Calculated properties

Q: What does r2SCAN give for Sn3VMo3SbO16 (Pm)?
A: The share of the equilibrium shape on its main form of face is 37 %.

Task: estimate the r2SCAN+rVV10 result for In3Se4 (#166) (face: (2 0 5)).
Answer: share of the equilibrium shape on its main form of face 61 % and elongation of the equilibrium shape 1

Task: estimate the r2SCAN+rVV10 result for RbSc4B6O2 (#166).
Answer: share of the equilibrium shape on its main form of face 75 %, elongation of the equilibrium shape 1, sphericity of the equilibrium shape 0.57 and formation energy of a 5 nm particle -1.396 eV per atom

Q: What does r2SCAN give for KSc29Zr6As28Te14 (#147)?
A: The share of the equilibrium shape on its main form of face is 85 %, the flatness of the equilibrium shape is 11.25 and the elongation of the equilibrium shape is 1.

Q: What does r2SCAN+U+rVV10 give for Li2Ni6O7 (#166)?
A: The share of the equilibrium shape on its main form of face is 56 % and the elongation of the equilibrium shape is 1.

Q: What does r2SCAN give for Y3Mn4Fe4ScO16 (#1)?
A: The share of the equilibrium shape on its main form of face is 42 %.

Q: What does r2SCAN give for NaLi2In3Rh4F24 (#148)?
A: The share of the equilibrium shape on its main form of face is 47 %, the flatness of the equilibrium shape is 2.13, the elongation of the equilibrium shape is 1, the sphericity of the equilibrium shape is 0.82 and the formation energy of a 5 nm particle is -2.297 eV per atom.

Q: What does PBEsol give for SnGe2S5 (#92) (remark: with most of the surface rearranged)?
A: The share of the equilibrium shape on its main form of face is 90 %, the elongation of the equilibrium shape is 1 and the sphericity of the equilibrium shape is 0.87.

Q: What does r2SCAN give for NaLa6Hf10Se6S20 (#12)?
A: The share of the equilibrium shape on its main form of face is 74 %, the flatness of the equilibrium shape is 5.09, the elongation of the equilibrium shape is 1.12 and the formation energy of a 5 nm particle is -1.923 eV per atom.

Task: estimate the r2SCAN result for Cs2K2Mg3F10 (#139).
Answer: share of the equilibrium shape on its main form of face 74 %, flatness of the equilibrium shape 5.34, elongation of the equilibrium shape 1 and formation energy of a 5 nm particle -3.437 eV per atom

Q: What does r2SCAN give for ScNb2N3 (#12) (remark: 100% if the elements aren't told apart)?
A: The share of the equilibrium shape on its main form of face is 67 %.

Task: estimate the r2SCAN result for Ta13C12Sb2 (P-3m1).
Answer: share of the equilibrium shape on its main form of face 96 %, flatness of the equilibrium shape 47.05, elongation of the equilibrium shape 1 and sphericity of the equilibrium shape 0.18